DFT results

crystal; symmetry; system; theory; remark; result; experiment
TiMoC; R3m; N substituting for C (site 2 of 2), 1 in 8; HSE06; -; density of states within about 0.4 eV of the Fermi energy 0.465 states/eV per atom; -
UPTe; I4/mmm; -; r²SCAN; -; "density of states within about 0.2 eV of the Fermi energy 0.922 states/eV per atom; electron spin polarization in an energy window around E_F 70.33 %; maximum local spin moment 1.971 Bohr magnetons"; ordered moment 1.4 μB (UGeTe type, for U)
RhIn4(001) surface; P4/mmm; 6.0 Å thin film; HSE06; -; calculated E_gap 0.0 eV; -
In2GaAl3Sb6; P3m1; neutral In vacancy (site 1 of 2), 36-atom cell; B1WC; doubtful; "net magnetic moment of the simulation cell (spin only) 0.002 Bohr magnetons; maximum local spin moment 0.021 Bohr magnetons"; -
Cs2TeCl4I2; I4/mmm; neutral iodine antisite on the tellurium site (ITe), supercell of 36 atoms; GGA-PBEsol; doubtful; calculated widest DOS gap near the Fermi level E_F 0.456 eV; -
Nb5Au2; I4/mmm; neutral interstitial oxygen (O_i), supercell of 35 atoms; vdW-DF2; -; density of states within about 0.4 eV of the Fermi energy 0.850 states/eV per atom; -
TiPdPb; F-43m; -; SCAN0; -; "calculated widest DOS gap near the Fermi level E_F 1.373 eV; calculated gap between the highest occupied and lowest unoccupied levels 1.373 eV"; -
CsIn5S8; C2/m; neutral vacant sulfur site (VS) (site 4 of 4), 28-atom supercell, elemental reference states; GGA-PBEsol; -; energy of formation 2.1 eV; -
TaWCo4(10-10) surface; P-3m1; 12.1 Å thin film; GGA-PBEsol; -; "average distance from each atom to its closest neighbor 2.398 Å; geometric slab thickness excluding atomic radii 10.89 Å; min. internuclear distance 2.209 Å"; -
TaRh2(001) surface; Pnma; 12.3 Å thin film; r²SCAN; -; "average distance from each atom to its closest neighbor 2.543 Å; geometric slab thickness excluding atomic radii 10.61 Å; min. internuclear distance 2.425 Å"; -
VWGe4(110) surface; P4/mmm; 9.3 Å thin film; SevenNet-l3i5 (machine-learned potential); -; specific surface energy 0.9 J/m^2; -
NiAu2Zn2; -; (001) film, around 11 Å in thickness, indices relative to the ordered structure's axes, outermost Zn exchanged for Li; r²SCAN; -; density of states within about 0.2 eV of the Fermi energy 0.382 states/eV per atom; -
LiNbO3-type ZnTiO3; R3c; iron substituting for titanium (FeTi), 1 out of 8; GGA-PBEsol; doubtful: two programs disagree under PBEsol; ΔE_sub 6.5 eV; -
Al4P3As; Amm2; neutral P vacancy (site 2 of 4), 32-atom cell, from the pure elements; HSE06; doubtful: it includes the strain energy of another functional's geometry; energy of formation 4.6 eV; -
Ir4Rh2Co2Al7Ga; Cm; middle impurity pair; GGA-PBEsol; doubtful; density of states within about 0.4 eV of the Fermi energy 0.388 states/eV per atom; -
Ga3Al5As8; Cm; neutral Al vacancy (site 4 of 4), 32-atom cell, from the pure elements; r²SCAN; -; energy of formation 4.4 eV; -
AgCu4F8; C2/m; neutral vacant fluorine site (VF) (site 2 of 3), 26-atom supercell, elemental reference states; SevenNet-l3i5 (machine-learned potential); doubtful: it relaxed to a cell whose proportions differ from the given one's by over 8%; energy of formation 2.8 eV; -
La2PtPdP2; P-6m2; sulfur substituting for phosphorus (SP) (next to 3 Pd), 1 out of 8; GGA-PBEsol; -; ΔE_sub -0.3 eV; -
LiSc2RuO6; P21/c; neutral vacant ruthenium site (VRu), 40-atom supercell, elemental reference states; HSE06; "not the ground state; doubtful: it includes the strain energy of another functional's geometry"; energy of formation 11.1 eV; -
rutile VO2; P42/mnm; molybdenum substituting for vanadium (Mo_V), 1 out of 8; optB88-vdW; -; "density of states within about 0.4 eV of the Fermi energy 0.515 states/eV per atom; electron spin polarization in an energy window around E_F 72.49 %; net magnetic moment of the simulation cell (spin only) 8.887 Bohr magnetons; maximum local spin moment 1.306 Bohr magnetons"; -
BaCa2Sn; Cmcm; (001) surface, 18.0 Å film; rev-vdW-DF2; -; density of states within about 0.2 eV of the Fermi energy 0.939 states/eV per atom; -
ZrNb4CrC6; P2/m; neutral Zr-on-Nb antisite (site 2 of 2), 24-atom cell, from the pure elements; PET-OMat-S (machine-learned potential); not the ground state; energy of formation -0.6 eV; -
InFe2Co9N3; P-3m1; -; N12; -; magnetic moment 1.1 Bohr magnetons per atom; -
Rb2NaRhCl6(10-10) surface; P-3m1; 18.0 Å thin film; r²SCAN; -; specific surface energy 0.1 J/m^2; -
KAuBr3; -; (100) film, around 11 Å in thickness, indices relative to the ordered structure's axes, outermost Br exchanged for I; r²SCAN; -; E_vac − E_VBM 5.6 eV; -
FePt3; P63/mmc; -; r2SCAN+rVV10; doubtful; electron spin polarization in an energy window around E_F -18.82 %; -
SrAu2Ga2Sn(11-20) surface; P-3m1; 4.5 Å thin film; r²SCAN; -; specific surface energy 0.6 J/m^2; -
Zr4NiZn3; P4/mmm; -; HSE06; doubtful: it includes the strain energy of another functional's geometry; formation energy per atom -0.3 eV/atom; -
CuInGa3(010) surface; P21/m; 3.9 Å thin film; r2SCAN+SOC; doubtful; density of states within about 0.2 eV of the Fermi energy 0.303 states/eV per atom; -
Mg8LaSb6; R-3; arsenic substituting for antimony (AsSb), 1 out of 12; GGA-PBEsol; -; density of states within about 0.4 eV of the Fermi energy 0.221 states/eV per atom; -
Al7P2As5; Imm2; -; r²SCAN; -; "lattice constant a 3.974 Å; b-axis length 27.83 Å; lattice constant c 5.617 Å"; -
Mg3S2Se; Cc; neutral selenium antisite on the magnesium site (SeMg) (site 1 of 3), supercell of 48 atoms; HSE06; -; "calculated widest DOS gap near the Fermi level E_F 2.377 eV; calculated gap between the highest occupied and lowest unoccupied levels 2.377 eV"; -